{"compound": "NaAuS3", "space_group": "No. 15", "method": "r²SCAN shifted to the HSE06 gap", "theoretical optical absorption onset relative to E_g [eV]": 0.44, "direct absorption onset at α = 10 μm⁻¹ [eV]": 3.26, "linear absorption coefficient (direct transitions, 589 nm) [per μm]": 0.00, "maximum theoretical PV efficiency for a 0.5-micrometer-thick absorber (direct absorption only) [%]": 6.2}
{"compound": "Ba3MnPuS6", "space_group": "R-3c", "method": "r²SCAN+rVV10", "magnetic moment [μ_B/atom]": 0.8}